β-Ta$_2$N(0001) on cubic LuMg(111) was studied in r2SCAN+rVV10, where its ideal work of separation (W$_{sep}$) equals 3.35 J/m^2, its shortest nearest-neighbor distance across the interface equals 2.15 Å and its V$_{CPD}$ equals 1.89 eV. a MoSeS/PtSe$_2$ heterobilayer was studied in HSE06 with r2SCAN's spin-orbit shift, where its theoretical band gap E$_g$ of the bottom layer equals 1.74 eV and its theoretical band gap E$_g$ of the top layer equals 1.94 eV.